Simulation summary

r²SCAN gives V4InSiC2 (P-6m2) (on the lattice of V4InGaC2) a mean nearest-neighbor separation of 2.216 Å and a ⟨d⟩ from the Si site to its 12 NNs of 2.776 Å.
r²SCAN predicts that SnZnNa2STe3 (Cm) (in the unit cell of Ag2ZnSnSTe3) has a mean nearest-neighbor separation of 2.508 Å and a ⟨d⟩ from the Na site to its 4 NNs of 2.794 Å.
HSE06 gives Si2CN4 (Aea2) ([100] axis strained by +2.4%, remaining dimensions unchanged) a mean nearest-neighbor separation of 1.494 Å, a minimum distance from N to its nearest neighbors of 1.201 Å and a maximum distance from N to its first-shell neighbors of 1.744 Å.
HSE06 gives 4H-ZnS ([0001] axis strained by +1%, remaining dimensions unchanged) a mean nearest-neighbor separation of 2.360 Å, a minimum distance from Zn to its nearest neighbors of 2.359 Å and a maximum distance from Zn to its first-shell neighbors of 2.371 Å.
r²SCAN predicts that ordered CsCl0.2I0.8 (Immm) (in the unit cell of Rb5ClI4) has a mean nearest-neighbor separation of 3.574 Å and a ⟨d⟩ from the Cs site to its 6 NNs of 3.636 Å.
r²SCAN gives Sn2Mn3VC2 (P3m1) (in the unit cell of VMn3Ga2C2) a mean nearest-neighbor separation of 2.145 Å and a ⟨d⟩ from the Sn site to its 12 NNs of 2.808 Å.
r²SCAN gives Sc2SbSe (P4/mmm) (in the unit cell of Sc2AsSe) a mean nearest-neighbor separation of 2.733 Å and a ⟨d⟩ from the Sb site to its 6 NNs of 2.735 Å.
r²SCAN gives AlTiC2 (P4/mmm) (in the unit cell of HfAlC2) a mean nearest-neighbor separation of 2.226 Å and a ⟨d⟩ from the Ti site to its 6 NNs of 2.250 Å.
r²SCAN predicts that Sn2Co2Ba (I4/mmm) (in the unit cell of BaIr2Sn2) has a mean nearest-neighbor separation of 2.777 Å and a ⟨d⟩ from the Co site to its 4 NNs of 2.568 Å.
HSE06 predicts that ordered Cd0.4Zn0.6Se0.6Te0.2S0.2 (Cm) (in the unit cell of Mg2Zn3Se3TeS) has a mean nearest-neighbor separation of 2.460 Å and a ⟨d⟩ from the Cd site to its 4 NNs of 2.643 Å.
r²SCAN predicts that ThSi2-type YSi2 ([100] axis strained by +3%, remaining dimensions unchanged) has a mean nearest-neighbor separation of 2.608 Å, a minimum distance from Si to its nearest neighbors of 2.366 Å and a maximum distance from Si to its first-shell neighbors of 2.403 Å.
r²SCAN predicts that In2B3P5 (Imm2) (in the unit cell of Ga2B3P5) has a mean nearest-neighbor separation of 2.017 Å and a ⟨d⟩ from the In site to its 4 NNs of 2.407 Å.
r²SCAN predicts that Nb2Ta2Hf (C2/m) (in the unit cell of TiTa2Nb2) has a mean nearest-neighbor separation of 2.814 Å and a ⟨d⟩ from the Hf site to its 14 NNs of 3.048 Å.
HSE06 gives AgLaO3 (Ama2) (in the unit cell of LaCuO3) a mean nearest-neighbor separation of 2.026 Å and a ⟨d⟩ from the Ag site to its 4 NNs of 1.945 Å.
r²SCAN+rVV10 predicts that 2H-MoTe2 (P63/mmc) (+2% uniaxial strain along [11-20], other dimensions held) has a mean nearest-neighbor separation of 2.723 Å, a minimum distance from Mo to its nearest neighbors of 2.723 Å and a maximum distance from Mo to its first-shell neighbors of 2.736 Å.
r²SCAN gives B4AlSb3As2 (Imm2) ([001] axis strained by +2.25%, remaining dimensions unchanged) a mean nearest-neighbor separation of 2.219 Å, a minimum distance from As to its nearest neighbors of 2.111 Å and a maximum distance from As to its first-shell neighbors of 2.213 Å.
r²SCAN predicts that Cu2Al2SeSTe2 (C2) (+3% uniaxial strain along [010], other dimensions held) has a mean nearest-neighbor separation of 2.412 Å, a minimum distance from Te to its nearest neighbors of 2.585 Å and a maximum distance from Te to its first-shell neighbors of 2.621 Å.
r²SCAN gives CdSn4S3Se2 (I4mm) (in the unit cell of Pb4CdS3Se2) a mean nearest-neighbor separation of 2.670 Å and a ⟨d⟩ from the Sn site to its 6 NNs of 3.017 Å.
PBEsol gives Y2PtCu (Amm2) (on the lattice of La2PtCu) a mean nearest-neighbor separation of 2.865 Å and a ⟨d⟩ from the Y site to its 7 NNs of 3.069 Å.
r²SCAN predicts that InCoO4 (P21/c) (in the unit cell of IrInO4) has a mean nearest-neighbor separation of 1.926 Å and a ⟨d⟩ from the Co site to its 6 NNs of 1.905 Å.
r²SCAN+D3(BJ) gives PtSnZrS6 (P3m1) (+0.75% [1-100]/[0001] shear strain) a mean nearest-neighbor separation of 2.504 Å, a minimum distance from Pt to its nearest neighbors of 2.403 Å and a maximum distance from Pt to its first-shell neighbors of 2.405 Å.
r²SCAN gives rock-salt LaO (Fm-3m) (+3% biaxial strain in the (001) plane, other dimensions held) a mean nearest-neighbor separation of 2.574 Å, a minimum distance from O to its nearest neighbors of 2.574 Å and a maximum distance from O to its first-shell neighbors of 2.652 Å.
r²SCAN gives ordered Sn0.5Si0.5O2 (Cmmm) (ε_biax = +3% in the (010) plane, all other strains zero) a mean nearest-neighbor separation of 1.883 Å, a minimum distance from Si to its nearest neighbors of 1.810 Å and a maximum distance from Si to its first-shell neighbors of 1.898 Å.
r²SCAN+rVV10 predicts that TiSTe (P-3m1) (-4.5% biaxial strain in the (0001) plane, other dimensions held) has a mean nearest-neighbor separation of 2.565 Å, a minimum distance from S to its nearest neighbors of 2.418 Å and a maximum distance from S to its first-shell neighbors of 2.418 Å.
HSE06 predicts that NiBaO2 (Cmcm) (+3.6% [001]/[010] shear strain) has a mean nearest-neighbor separation of 2.075 Å, a minimum distance from Ni to its nearest neighbors of 1.874 Å and a maximum distance from Ni to its first-shell neighbors of 1.874 Å.
r²SCAN gives PdNiVTi5 (Pmm2) (ε_biax = +4.5% in the (100) plane, all other strains zero) a mean nearest-neighbor separation of 2.565 Å, a minimum distance from Ti to its nearest neighbors of 2.455 Å and a maximum distance from Ti to its first-shell neighbors of 3.178 Å.
HSE06 predicts that CdK2SiS3Te (Cm) (in the unit cell of Ag2CdSiS3Te) has a mean nearest-neighbor separation of 2.349 Å and a ⟨d⟩ from the K site to its 4 NNs of 2.875 Å.
r²SCAN predicts that CuAsS (P-3m1) (in the unit cell of CuAsSe) has a mean nearest-neighbor separation of 2.341 Å and a ⟨d⟩ from the S site to its 4 NNs of 2.313 Å.
HSE06 predicts that SrSe2 (C2/c) (in the unit cell of SrS2) has a mean nearest-neighbor separation of 2.600 Å and an average distance from the Se site to its first coordination shell of 2.403 Å.
r²SCAN gives Sn2Ge5C (Cmm2) (+1.6% biaxial strain in the (100) plane, other dimensions held) a mean nearest-neighbor separation of 2.321 Å, a minimum distance from Ge to its nearest neighbors of 2.149 Å and a maximum distance from Ge to its first-shell neighbors of 2.625 Å.
r²SCAN predicts that PtRhY (Imma) (in the unit cell of LaRhPt) has a mean nearest-neighbor separation of 2.882 Å and a ⟨d⟩ from the Y site to its 16 NNs of 3.241 Å.
r²SCAN gives InYGe2O7 (C2) (ε_biax = +2% in the (001) plane, all other strains zero) a mean nearest-neighbor separation of 1.845 Å, a minimum distance from O to its nearest neighbors of 1.756 Å and a maximum distance from O to its first-shell neighbors of 1.773 Å.